Computed values

C19H15ClN2O [P-1, No. 2] / r2SCAN+rVV10 / N 2p orbital occupancy per atom: 3.8 / N 2p-band center vs. VBM (occupied states): -5.43 eV / Cl 3p orbital occupancy per atom: 5.1 / Cl 3p-band center vs. VBM (occupied states): -3.96 eV
Sb2AsP [Cm, No. 8] / r2SCAN+rVV10 / Sb 5s orbital occupancy per atom: 1.8 / Sb 5s-band center vs. VBM (occupied states): -9.11 eV / Sb 5p orbital occupancy per atom: 2.9 / Sb 5p-band center vs. VBM (occupied states): -3.69 eV / As 4s orbital occupancy per atom: 1.8 / As 4s-band center vs. VBM (occupied states): -10.83 eV
GaNbO4 (gallium niobium oxide) [I-4, No. 82] / r2SCAN+rVV10 / O 2p orbital occupancy per atom: 4.9 / O 2p-band center vs. VBM (occupied states): -1.47 eV
C10H10CaO8S2 [P-1, No. 2] / r2SCAN+rVV10 / H 1s orbital occupancy per atom: 0.6 / H 1s-band center vs. VBM (occupied states): -6.12 eV / C 2p orbital occupancy per atom: 2.9 / C 2p-band center vs. VBM (occupied states): -4.62 eV / O 2p orbital occupancy per atom: 4.9 / O 2p-band center vs. VBM (occupied states): -3.73 eV
V2Ru3Pt3 intermetallic [Pmmm, No. 47] / r2SCAN meta-GGA / V 3d orbital occupancy per atom: 3.8 / V 3d-band center vs. EF (occupied states): -2.45 eV / Ru 4d orbital occupancy per atom: 7.3 / Ru 4d-band center vs. EF (occupied states): -2.87 eV / Pt 5d orbital occupancy per atom: 8.8 / Pt 5d-band center vs. EF (occupied states): -4.41 eV
Fe(CF3SO3)2·6H2O [P-1, No. 2] / r2SCAN+U+rVV10 / Fe 3d orbital occupancy per atom: 6.2 / Fe 3d-band center vs. VBM (occupied states): -3.00 eV / H 1s orbital occupancy per atom: 0.3 / H 1s-band center vs. VBM (occupied states): -8.97 eV / C 2p orbital occupancy per atom: 1.2 / C 2p-band center vs. VBM (occupied states): -9.41 eV
dolomite-type BaTi(BO3)2 / r2SCAN meta-GGA / Ba 5p orbital occupancy per atom: 5.9 / Ba 5p-band center vs. VBM (occupied states): -10.62 eV / Ti 3d orbital occupancy per atom: 1.9 / Ti 3d-band center vs. VBM (occupied states): -3.90 eV / B 2p orbital occupancy per atom: 1.0 / B 2p-band center vs. VBM (occupied states): -4.66 eV
Sc4Ir2Si [R-3m] / r2SCAN meta-GGA / Sc 3d orbital occupancy per atom: 1.9 / Sc 3d-band center vs. EF (occupied states): -2.44 eV / Ir 5d orbital occupancy per atom: 8.1 / Ir 5d-band center vs. EF (occupied states): -3.07 eV / Si 3p orbital occupancy per atom: 3.3 / Si 3p-band center vs. EF (occupied states): -3.21 eV
Y4ZrSb5 (yttrium zirconium antimonide) [I4/m, No. 87] / r2SCAN+rVV10 / Y 4d orbital occupancy per atom: 2.1 / Zr 4d orbital occupancy per atom: 2.9 / Zr 4d-band center vs. EF (occupied states): -2.72 eV / Sb 5s orbital occupancy per atom: 1.5 / Sb 5s-band center vs. EF (occupied states): -9.64 eV / Sb 5p orbital occupancy per atom: 3.9
CsGdCdSe3 (cesium gadolinium cadmium selenide) [Cmcm, No. 63] / r2SCAN+rVV10 / Cs 5p orbital occupancy per atom: 6.0 / Cs 5p-band center vs. VBM (occupied states): -7.84 eV / Gd 5d orbital occupancy per atom: 1.8 / Gd 4f orbital occupancy per atom: 7.1 / Gd 4f-band center vs. VBM (occupied states): -4.45 eV / Cd 4d orbital occupancy per atom: 10
ZnV2O6 (zinc vanadium oxide) [P-1, No. 2] / r2SCAN meta-GGA / Zn 3d orbital occupancy per atom: 9.9 / Zn 3d-band center vs. VBM (occupied states): -4.21 eV / V 3d orbital occupancy per atom: 2.9 / V 3d-band center vs. VBM (occupied states): -3.37 eV / O 2p orbital occupancy per atom: 4.8 / O 2p-band center vs. VBM (occupied states): -2.60 eV
Pd6Cu2Sn [C2/m] / r2SCAN meta-GGA / Pd 4d orbital occupancy per atom: 9.4 / Pd 4d-band center vs. EF (occupied states): -2.76 eV / Cu 3d orbital occupancy per atom: 9.8 / Cu 3d-band center vs. EF (occupied states): -2.28 eV / Sn 5s orbital occupancy per atom: 1.3 / Sn 5s-band center vs. EF (occupied states): -8.34 eV
Sr2Rh3Ge (strontium rhodium germanide) [R-3m, No. 166] / r2SCAN meta-GGA / Rh 4d orbital occupancy per atom: 8.6 / Rh 4d-band center vs. EF (occupied states): -1.96 eV / Ge 4s orbital occupancy per atom: 1.5 / Ge 4s-band center vs. EF (occupied states): -9.11 eV / Ge 4p orbital occupancy per atom: 3.1 / Ge 4p-band center vs. EF (occupied states): -3.18 eV
LaRhSi (lanthanum rhodium silicide) [P2_13, No. 198] / r2SCAN meta-GGA / Si 3p orbital occupancy per atom: 2.8 / Si 3p-band center vs. EF (occupied states): -2.82 eV
ScCo2RhC [P4/mmm] / r2SCAN meta-GGA / Sc 3d orbital occupancy per atom: 1.8 / Sc 3d-band center vs. EF (occupied states): -2.65 eV / Co 3d orbital occupancy per atom: 7.7 / Co 3d-band center vs. EF (occupied states): -2.28 eV / Rh 4d orbital occupancy per atom: 8.1 / Rh 4d-band center vs. EF (occupied states): -3.13 eV
SiTeS [P21/c] / r2SCAN+rVV10 / Si 3p orbital occupancy per atom: 2.3 / Te 5s orbital occupancy per atom: 1.8 / Te 5s-band center vs. VBM (occupied states): -10.32 eV / Te 5p orbital occupancy per atom: 4.2 / Te 5p-band center vs. VBM (occupied states): -1.85 eV / S 3p orbital occupancy per atom: 4.5
C14H18N12O8Zn [P-1] / r2SCAN+rVV10 / N 2p orbital occupancy per atom: 3.2 / N 2p-band center vs. VBM (occupied states): -4.23 eV / H 1s orbital occupancy per atom: 0.5 / H 1s-band center vs. VBM (occupied states): -6.08 eV
SrLaY2Fe [P4/mmm] / r2SCAN meta-GGA / La 5d orbital occupancy per atom: 2.7 / La 5d-band center vs. EF (occupied states): -1.18 eV / La 4f orbital occupancy per atom: 0.1 / La 4f-band center vs. EF (occupied states): -0.81 eV / Y 4d orbital occupancy per atom: 2.0 / Y 4d-band center vs. EF (occupied states): -1.15 eV
KGa(SeO3)2 [Pnma, No. 62] / r2SCAN meta-GGA / Se 4p orbital occupancy per atom: 2.1 / Se 4p-band center vs. VBM (occupied states): -4.74 eV / O 2p orbital occupancy per atom: 4.9 / O 2p-band center vs. VBM (occupied states): -2.52 eV
AgInAlSe4 (silver indium aluminum selenide) [I-4, No. 82] / r2SCAN+rVV10 / Ag 4d orbital occupancy per atom: 9.7 / Ag 4d-band center vs. EF (occupied states): -3.42 eV / In 5s orbital occupancy per atom: 1.0 / In 5s-band center vs. EF (occupied states): -5.77 eV / In 5p orbital occupancy per atom: 1.6 / Al 3p orbital occupancy per atom: 1.7
CrTeS [F-43m, No. 216] / r2SCAN meta-GGA / Cr 3d orbital occupancy per atom: 4.9 / Cr 3d-band center vs. EF (occupied states): -2.26 eV / Te 5s orbital occupancy per atom: 1.8 / Te 5s-band center vs. EF (occupied states): -10.99 eV / Te 5p orbital occupancy per atom: 4.2 / Te 5p-band center vs. EF (occupied states): -2.56 eV
Mg2In8Bi intermetallic [P4/mmm, No. 123] / r2SCAN meta-GGA / In 5s orbital occupancy per atom: 1.3 / In 5s-band center vs. EF (occupied states): -4.92 eV / In 5p orbital occupancy per atom: 2.0 / In 5p-band center vs. EF (occupied states): -3.42 eV / Bi 6s orbital occupancy per atom: 1.8 / Bi 6s-band center vs. EF (occupied states): -10.67 eV
ZrTiAs2 [P63mc] / r2SCAN meta-GGA / As 4p orbital occupancy per atom: 3.8 / As 4p-band center vs. EF (occupied states): -3.75 eV
Na3PuI6 [C2] / r2SCAN+U / Pu 6d orbital occupancy per atom: 2.0 / Pu 5f orbital occupancy per atom: 5.3 / Pu 5f-band center vs. VBM (occupied states): -0.76 eV / I 5p orbital occupancy per atom: 5.5 / I 5p-band center vs. VBM (occupied states): -1.33 eV